Computed values

MACE-MPA-0 (machine-learned potential) predicts that Sb_Se in KNa₄CuO₂Se in P4/mmm, No. 123 (1 out of 4) has a substitutional energy of 2.29 eV.
MACE-MPA-0 (machine-learned potential) gives Ru_Co (next to 10 Co and 2 Cu) in Co₆Cu in C2/m, No. 12 (1 out of 30) a substitutional energy of 0.65 eV.
DFT (PBEsol) gives Bi substituting for Sb in Pt5SnSb in P4/mmm (1 in 4) a substitutional energy of 1.04 eV.
SevenNet-l3i5 (machine-learned potential) predicts that Nb_Mn in MnSn₂ in I4/mcm, No. 140 (1 out of 8) has a substitutional energy of -0.38 eV.
LAK predicts that In_Sn in Zr₅Pb₃Sn in P6₃/mcm, No. 193 (1 out of 4) (remark: doubtful: it includes the strain energy of another functional's geometry) has a substitutional energy of 0.28 eV.
DFT (PBEsol) gives Al_Zn in AgZnGa in I4mm, No. 107 (1 out of 9) (remark: doubtful) a substitutional energy of 0.11 eV.
PET-OMat-S (machine-learned potential) predicts that Hf_Ta in ScTaRuFe in F4̄3m, No. 216 (1 out of 8) has a substitutional energy of -0.44 eV.
DFT (PBEsol) gives O_C (site 1 of 3) in Hf₅TiC₃N₃ in P3m1, No. 156 (1 out of 9) a substitutional energy of -3.79 eV.
HSE06 hybrid DFT gives Zn_Al in Sr₂CaPt₇Al₂ in C2/m, No. 12 (1 out of 6) a substitutional energy of 1.19 eV.
r2SCAN meta-GGA predicts that Nb_S in BaMgS₂O₈ in R3̄, No. 148 (1 out of 8) has a substitutional energy of -0.19 eV.
SOGGA predicts that N substituting for O (next to 2 Hf and 1 Nb) in HfNbO4 in P-421m (1 in 16) (remark: doubtful: it includes the strain energy of another functional's geometry) has a substitutional energy of 2.40 eV.
DFT-LDA predicts that In_Mo (site 2 of 2) in VMo₂TaS₈ in Pmm2, No. 25 (1 out of 4) (remark: doubtful: it includes the strain energy of another functional's geometry) has a substitutional energy of 4.70 eV.